DFT results

Task: estimate the SCAN+rVV10 result for neutral calcium on the palladium site (Ca$_\text{Pd}$) (site 2 of 4) in tetragonal Ca$_{2}$MnPd$_{9}$ (P4/mmm, no. 123) (24-atom cell).
Answer: density of states N(E) averaged over approximately E$_{F}$ ± 0.4 eV 0.575 states/eV per atom, spin polarization near E$_{F}$ -12.59 %, total magnetic moment per cell 10.01 Bohr magnetons and highest spin moment of any atom 4.142 Bohr magnetons

Task: estimate the r²SCAN result for a chromium substitutional on iron (Cr$_\text{Fe}$) in cubic perovskite BaFeO$_{3}$ (1 in 7).
Answer: unit-cell edge length a 4.001 Å, average nearest-neighbor distance at the 6-coordinate dopant site 1.986 Å and relative change in volume per atom 4.762 %

Q: What does r²SCAN give for neutral aluminum on the lanthanum site (Al$_\text{La}$) in orthorhombic LaIrAl (Pnma, no. 62) (24-atom cell)?
A: The density of states N(E) averaged over approximately E$_{F}$ ± 0.4 eV is 0.534 states/eV per atom.

Q: What does r²SCAN give for cubic BaSrZrMnO$_{6}$ (F$\bar{4}$3m, no. 216) (remark: not the ground state)?
A: The polycrystalline shear modulus in the Voigt-Reuss-Hill approximation is 110.0 GPa, the aggregate Young's modulus Y (VRH) is 273.4 GPa, the highest spin moment of any atom is 2.617 Bohr magnetons, the alloy formation enthalpy from the Fm$\bar{3}$m parent compounds Sr$_{2}$ZrMnO$_{6}$ and Ba$_{2}$ZrMnO$_{6}$ is 6.347 meV/atom, the isotropic Poisson ratio (VRH) is 0.242 and the polycrystalline longitudinal elastic wave velocity v$_{l}$ is 7.304 km s⁻¹.

Q: What does GGA-PBEsol give for orthorhombic In$_{2}$Al$_{2}$GaP$_{4}$As (Imm2, no. 44)?
A: The enthalpy of formation is -0.37 eV atom⁻¹.

Task: estimate the GGA-PBEsol result for neutral copper on the tin site (Cu$_\text{Sn}$) in monoclinic MgCu$_{9}$Sn$_{2}$ (C2/m, no. 12) (36-atom cell, from the pure elements).
Answer: formation energy 0.62 eV

Task: estimate the BLYP result for a neutral O vacancy (next to 1 Sb and 2 Y) in Y2BiSbO8 (Cmmm) (24-atom cell, from the pure elements) (remark: doubtful: it includes the strain energy of another functional's geometry).
Answer: formation energy 2.20 eV

Task: estimate the GGA-PBEsol result for an antimony substitutional on selenium (Sb$_\text{Se}$) in monoclinic Sn$_{4}$SeTe$_{3}$ (P2/c, no. 13) (1 in 4) (remark: doubtful).
Answer: substitutional energy 0.86 eV